First-principles data

HISS predicts that tetragonal SrPd₂P₄(100) [I4/mmm, No. 139] (13.8 Å film) has an ionization energy of 4.67 eV.

DFT-r2SCAN gives rhombohedral Hf₂ZnN(112̄0) [R3̄m, No. 166] (4.8 Å film) a mean distance to the nearest neighbour of 2.292 Å, a distance between the film's outermost nuclei of 3.396 Å and a shortest distance between two atoms of 2.068 Å.

DFT-r2SCAN gives F substituting for O (3-fold site) in rhombohedral SrMgS₂O₈ [R3̄, No. 148] (1 in 24) a net spin moment of the cell of 1 μB and a largest spin moment on one atom of 0.165 μB.

DFT (LDA) gives tetragonal Pt₂AgZn₂(100) [P4/mbm, No. 127] (11.0 Å film) (remark: doubtful: it includes the strain energy of another functional's geometry) a surface energy of 1.85 J/m2.

DFT-HSE06 gives hexagonal Au₃Zn [P6̄m2, No. 187] (remark: doubtful) a density of states within about 0.4 eV of the Fermi level of 0.335 states/eV per atom.

DFT-HSE06 gives rhombohedral Mg₄Pt₃(0001) [R3̄m, No. 166] (21.2 Å film) a calculated band gap of 0.00 eV.

DFT-HSE06 predicts that Se substituting for Cl in tetragonal CsCdCl₂Br [P4/mmm, No. 123] (1 in 12) has a calculated gap between filled and empty levels of 1.738 eV, a net spin moment of the cell of 1 μB and a largest spin moment on one atom of 0.535 μB.

vdW-DF3-opt2 gives a neutral Ti-on-Pd antisite (site 3 of 5) in tetragonal TiPd₁₄Sn [P4/mmm, No. 123] (32-atom cell) a density of states within about 0.4 eV of the Fermi level of 0.891 states/eV per atom.

DFT-PBEsol predicts that monoclinic In₆Ga₃BP₄As₆ [C2, No. 5] (remark: doubtful: it relaxed to a cell whose proportions differ from the given one's by over 8%) has a formation energy of -0.15 eV/atom.

DFT-HSE06 predicts that monoclinic Cd₄SSe₃(010) [C2/m, No. 12] (3.9 Å film) has an electron affinity of 4.00 eV.

DFT (LDA) predicts that monoclinic Mg₃Au₂InGe₃ [Cm, No. 8] (remark: doubtful: it includes the strain energy of another functional's geometry) has an energy of mixing from Mg3Au2Ge4 and Mg3Au2In4 in the C2/m structure of 2.942 meV/atom.

HISS predicts that the (100) surface of BeCN2 [I-4m2] (5.9 Å film) has a calculated band gap of 6.14 eV.